[RPA@PBEsol] CoNiCuSn (space group Pmmm) (remark: doubtful: it includes the strain energy of another functional's geometry): alloy formation enthalpy from the P4/mmm parent compounds Ni₂CuSn and Co₂CuSn = 4.170 meV/atom